First-principles data

Crystal, Symmetry, System, Method, Remark, Result
amorphous indium-gallium oxide (3:1 In:Ga), -, "H atom (of a hydroxyl; nearest O at 1.000 and 1.73 Å; its O has Ga at 2.05 Å (which has 5 O), In at 2.20 Å (6 O), In at 2.47 Å (5 O)) at interstitial H (charge +1; as a hydroxyl; nearest metals Ga at 2.4 Å, In at 2.6 Å, In at 2.7 Å, In at 2.9 Å and In at 3.1 Å)", HSE06 on r²SCAN geometries, "such values missed their lab check, which had only other elements; a learned potential made the glass", C_Q(²H) 0.194 MHz; ηQ 0.04
bilayer of GaSe-type Ga2SSe (Se-Ga-Ga-S from the bottom) on GaSe midway between AbbA BaaB and AbbA CbbC stacking, -, "stacking sequence read from the bottom up, capital letters denote anions, lattice-matched by strain", optB86b-vdW, not checked against measurements; sensitive to the choice of valence shells, ΔE w.r.t. AbbA BaaB stacking 13.43 meV per unit cell; interlayer gap Δz between the interfacial atomic planes 3.343 Å
amorphous InGaZn4O7 capped with amorphous Al2O3, -, Ga atom (bonded to 5 O at 1.88 to 2.02 Å; bonded to the added O; 0.3 Å into the amorphous InGaZn4O7 from the interface) at interstitial O (charge -2; 0.6 Å into the amorphous Al2O3 from the interface) in a stack, r²SCAN ΔSCF on HSE06 geometries, atoms' shifts narrowly missed their lab check; one small model of the interface; includes a wider rearrangement of the stack, XPS binding-energy shift of Ga 2p from the same atom's defect-free value -1.06 eV
rutile TiO2, P42/mnm, "Ta on Ti's site, charge 0, spin 1/2, about C2v symmetry, nucleus: Ti with 6 O at 1.86 to 2.03 Å, 2.86 Å from the atom with the most spin, the lower in isotropic coupling's size of 2 such", PBEsol on HSE06 geometries, "hardly checked against measurements for such a metal; the defect's images may have set the spin's place; much of the isotropic part may be the PAW potential's error; the orbital term is left out, and may be large", ⁴⁷Ti Fermi contact term a_iso 3.57 MHz
gaseous Pt(CO)3(PMe3), -, name: tricarbonyl(trimethylphosphine)platinum, ωB97X-D3(BJ), -, center–ligand internuclear distance R(Pt–C) 1.954 Å; R_Pt–P 2.328 Å; ∠C–Pt–C 113 degrees; C–Pt–P angle 106 degrees
"CuAl2(001) surface reaction CH3CH(CH2)CH3* → CH3C(CH2)CH3* + H* (θ phase, Al-terminated slab, 8.2 at./nm² of preadsorbed N)", -, 1.46 nm² surface supercell, RPBE//rev-vdW-DF2, "the surface itself rearranges; the layer rearranges into a higher form than its reference, and a lower one may exist; the layer has a lower arrangement that the search missed; the search may have missed a lower arrangement of the layer; may include a further rebuilding of the surface", activation barrier relative to the adsorbed reactant 1.20 eV
adsorbed Ir6 cluster on an α-cristobalite SiO2(101) slab with areal densities of 2.4 nm⁻² for OSi(CH3)3 and 2.4 nm⁻² for OH, -, -, r²SCAN+rVV10, "this method missed its lab check; reactions weren't searched for, so a lower one may exist", relative energy of the surface-bond-cleaving geometry versus the lowest-lying intact geometry -1.37 eV
β-Si3N4(0001) with OH and NH coverages of 6.0 and 6.0 nm⁻², -, "band of the N-H stretch of hydrogen-bonded NH bonded to two Si (one mode per cell) at the reacting site after the step O-H* + HfCl4 → O-HfCl3* + HCl, 1.5 nm² supercell", DFT (PBEsol), such values missed their lab check in r2SCAN+rVV10; the product may have lower forms, harmonic normal-mode frequency 3361 1/cm
Al(Me-amd) adsorbed on Al/Ru-terminated RuAl(110), -, "Me-amd: N,N'-dimethylacetamidinate", optB88-vdW//rev-vdW-DF2, the same calculation in rev-vdW-DF2 missed its lab check, "ΔE_form (ref. Al(s), CH4(g), NH3(g), H2(g)) 1.47 eV"
tetragonal moly disilicide (MoSi2), I4/mmm, "vacancy-mediated Nb diffusion, Mo sublattice, paired with V_Mo, rich limits at the elemental references or the onset of spontaneous vacancy formation, other compounds not considered", r2SCAN meta-GGA, this method missed its lab check; may not be converged with the cell's size; a structure wasn't relaxed in its final electronic state; an upper bound; diffusion in real samples may be far faster, activation energy for diffusion including vacancy formation in the molybdenum-rich limit 10.34 eV; activation energy for diffusion including vacancy formation in the silicon-rich limit 8.93 eV
amorphous indium-zinc oxide (1:2 In:Zn), -, "Zn atom (with a share of the trapped electrons; neighbours O at 1.93, 1.99 and 2.15 Å; nearest metal Zn at 2.36 Å; 2.96 Å from the defect) at interstitial H (charge -1; as a hydroxyl; nearest metals Zn at 2.2 Å, Zn at 2.5 Å, Zn at 2.6 Å, In at 2.8 Å and In at 2.9 Å)", r2SCAN meta-GGA, "not checked against measurements; a learned potential made the glass; it may ionize in a larger cell; metals trap two of the electrons, and in HSE06 such forms are almost never as stable as charge +1; without the cell's charged background, about 0.2 eV higher per unit of positive charge; with the core hole its sign may differ", initial-state Zn 1s core-level shift (CLS) from the mean Zn binding energy in the defect-free film 0.23 eV; initial-state Zn 1s core-level binding energy shift relative to the same atom in the defect-free structure -0.07 eV
"Mg and Ge co-doped wurtzite AlN (16.7% and 16.7% of cation sites, respectively)", -, "fully relaxed, single Al32Mg8Ge8N48 SQS", r²SCAN+rVV10, -, Bader charge of Mg (average) 1.70 e
SiO2 layer on Si(110), -, "Si dangling bond (backed by three Si, a centre of the Pb family) near the interface, 0.7 Å into the Si from interface 2, total charge 0, reaction: Si• + H2 → Si-H + H", r²SCAN+rVV10, one path at one site in one model; the same calculation in HSE06 missed its lab check, "reaction energy referenced to isolated reactants, with the products fully separated 1.26 eV"
added Ga atom in a-Ta2O5, -, "energetically preferred site of each cell, arithmetic mean over cells", HSE06 on r²SCAN geometries, "not checked against measurements; a learned potential made the glass; a charge between them is left out, as it didn't stay on the guest", charge-state transition level (1+/3+) referenced to the VBM 3.62 eV
TiSi2, Cmcm, "interstitial He, most stable site, He next to 5 Si, He taken from He gas", PBEsol on rescaled r²SCAN geometries, not checked against measurements, energy of solution ΔE_sol (ZPE not included) 3.83 eV; solution energy with zero-point vibrational energy (ZPVE) evaluated at the r2SCAN level 3.97 eV
the reaction Si3H8* → SiH3SiHSiH3* + H* on Ni/Si-terminated NiSi(111) precovered with 1.3 iPr-amd per nm², -, "1.54 nm² cell, iPr-amd: N,N'-diisopropylacetamidinate", optB88-vdW//rev-vdW-DF2, "the same calculation in rev-vdW-DF2 missed its lab check on clean surfaces' barriers; an adsorbed state may be short-lived; only a state on top of the layer, and a chemisorbed one may have been missed; it may split as it lands; a lower path, on which other bonds change too, may exist", activation barrier relative to the adsorbed reactant 0.56 eV
"dissociation of adsorbed SiHCl3 into adsorbed SiCl3 and H on the F-covered, Si-terminated Mo3Si(110) surface (14.8 F nm⁻²)", -, 1.35 nm² surface supercell, RPBE//rev-vdW-DF2, "the surface itself rearranges; the layer rearranges into a higher form than its reference, and a lower one may exist; the layer rearranges into a lower form than its reference; the layer has a lower arrangement that the search missed; counts from the reactant's rearranged layer; the top may be too high, as its layer is in a higher form than the reactant's; may include a further rebuilding of the surface; the barrier may be too low, as DFT didn't follow the whole path", activation energy of the reverse reaction from the separately adsorbed products 1.36 eV
transition state of the gas-phase abstraction reaction between Sn(CH3)4 and CF3 to give Sn(CH2)(CH3)3 and CHF3, -, along the doublet reaction coordinate, ωB97X-D3(BJ), -, magnitude of the imaginary vibrational frequency 1797 1/cm; net Hirshfeld charge on the first reactant moiety 0.05 e; net spin population on the first reactant fragment 0.51
clean (0001)-oriented ruthenium surface, -, "one impact of a neutral 5 eV O atom, perpendicular impact, aimed 0.77 Å laterally from a surface Ru at the very top and 1.30 Å from a deeper Ru 2.0 Å beneath the top, 0 K slab, at the instant of greatest force on the projectile", RPBE on r²SCAN geometries, "not checked against measurements; one trajectory, not a mean", potential energy change ΔE_pot from the resting slab and far-off projectile 2.85 eV
amorphous In-Ga-Zn oxide (In:Ga:Zn = 5:1:6), -, "O atom (bonded to 2 In and 2 Zn; 3.41 Å from the defect) at interstitial H (charge +1; as a hydroxyl; nearest metals Zn at 2.4 Å, Ga at 2.5 Å, In at 2.7 Å, In at 2.7 Å and In at 3.0 Å)", HSE06 on r²SCAN geometries, "such values missed their lab check; a learned potential made the glass; includes a lasting rearrangement of the glass; the sign means little, as η is near 1", ¹⁷O C_Q -0.75 MHz
monoclinic (P21/c) Hf0.5Zr0.5O2 with Eu on 12.5% of the cation sites and compensating vacancies on 3.12% of the O sites, -, "stress-free, one quasi-random Hf14Zr14Eu4O62 cell", DFT-LDA, not checked against measurements, shortest cell edge in the pseudocubic setting 5.125 Å; median of the three pseudocubic lattice parameters 5.187 Å; longest edge of the pseudocubic cell 5.266 Å
polar orthorhombic zirconium(IV) oxide, -, substitutional Nb impurity at the Zr site (Nb_Zr), G0W0@r²SCAN + r²SCAN relaxation energies, less sure for a partly filled d or f shell; a charge may not be stable; an unsure finite-size correction; the carriers may be the host's own; the host's gap may be too narrow; not converged with the cell's size; not checked against measurements, charge-state transition level (5−/4−) referenced to the VBM 5.34 eV
an O vacancy with added N near the interface of amorphous Al2O3 on amorphous InGa3Zn2O8, -, 4.9 Å into the amorphous InGa3Zn2O8 from interface 1, HISS, one site in one model; shallow levels aren't counted; the defect moves or rebonds away from this site; a nearby site is lower; a lower state of another sort isn't counted; includes a wider rearrangement of the stack; a more oxidized form may be more stable; its depth differs with its charge, equilibrium trap charge state with EF at Ev of a-InGa3Zn2O8 5 e
surface reaction H2O2(ads) → OOH(ads) + H(ads) on Cp-covered Ir(111) (1.9 Cp nm⁻²), -, 1.61 nm² surface supercell, rev-vdW-DF2, this method missed its lab check on clean surfaces' barriers; an adsorbed state may be short-lived; the layer has a lower arrangement that the search missed, activation energy of the reverse reaction from the separately adsorbed products 0.73 eV